DFT results

crystal  symmetry  functional  result  measured
Tl2ZnBr4  P21, monoclinic  r²SCAN+rVV10  density 5.95 g/cc; energy relative to the most stable decomposition products -20 meV per atom; cohesive energy 2.76 eV/atom  -
CsAl(SeO3)2  P63mc  DFT (PBE)  density 3.79 g/cc; energy relative to the most stable decomposition products -16 meV per atom; cohesive energy 4.36 eV/atom  -
NaMgF3  Pm-3m, cubic  r2SCAN meta-GGA  density 2.95 g/cc; energy relative to the most stable decomposition products 50 meV per atom; cohesive energy 4.55 eV/atom  NaMgF3 (neighborite, Pnma): density = 3.06 g/cm³ (calculated from lattice constants, X-ray cell)
LiZnN  F-43m, cubic  r2SCAN meta-GGA  density 4.98 g/cc; energy relative to the most stable decomposition products -96 meV per atom; cohesive energy 3.00 eV/atom  density = 4.61 g/cm³ (antifluorite type)
Ac3ZrAs5  P63/m, hexagonal  r2SCAN meta-GGA  density 7.95 g/cc; energy relative to the most stable decomposition products 36 meV per atom; cohesive energy 4.87 eV/atom; density of states at the Fermi energy 0.26 per eV per atom  -
MoO(PO4)  P4/n  r²SCAN+U  density 4.18 g/cc; energy relative to the most stable decomposition products -25 meV per atom  density = 4.06 g/cm³ (single crystal, directly measured density)
Ba2FeWO6  I4/mmm, tetragonal  r²SCAN+U  density 7.38 g/cc  -
Ca4Mg4Fe3H22  P-43m  r2SCAN meta-GGA  density 2.54 g/cc; energy relative to the most stable decomposition products -8 meV per atom; cohesive energy 2.91 eV/atom  -
Ba2MnFeO5  Pma2  r2SCAN meta-GGA  density 6.04 g/cc; cohesive energy 5.32 eV/atom  -
MoAs2P2  C2/c  r2SCAN meta-GGA  density 5.68 g/cc; energy relative to the most stable decomposition products 128 meV per atom; cohesive energy 3.84 eV/atom; density of states at the Fermi energy 0.05 per eV per atom  -
Na2AuBi  Cmcm, orthorhombic  r²SCAN+rVV10  density 7.19 g/cc; energy relative to the most stable decomposition products -20 meV per atom; cohesive energy 2.57 eV/atom  -
TiTcAl6  P4/mmm, tetragonal  r2SCAN meta-GGA  density 4.27 g/cc; energy relative to the most stable decomposition products 17 meV per atom; cohesive energy 4.51 eV/atom; density of states at the Fermi energy 0.22 per eV per atom  -